compound  system  method  remark  result
(0001) face of ruthenium with 25% of its hcp hollows filled by oxygen in a 2×2 superstructure  surface Ru atom (bonded to 9 Ru, and to Si of the adsorbate; 1.2 Å below the adsorbate-free surface's top heavy atom) beside reacted SiBr4 (split into Br2Si (on O and Ru) and 2 × Br (on Ru)), coverage 0.99 × 10¹⁴ cm⁻²  PBEsol ΔSCF on r²SCAN+rVV10 geometries  its lab check passed, but had no case like this; other products may be lower  Ru 3d5/2 core-electron binding energy (CEBE) from EF on a scale anchored to one measured line 279.70 eV; Ru 3d5/2 core-level shift with respect to the substrate line -0.29 eV
Sr-doped, O-deficient tetragonal ZrO2 (P42/nmc) with Sr on 3.12% of cation sites and compensating vacancies on 1.56% of O sites  +2% biaxial strain relative to the polar phase's (111) plane, lowest-energy orientation for this phase, one Zr31SrO63 SQS cell  DFT (r2SCAN)  the same calculation in r2SCAN+rVV10 missed its lab check; the tetragonal cell is distorted, and is tetragonal only on average  relative energy with respect to the ferroelectric Pca2_1 film 6.5 meV per formula unit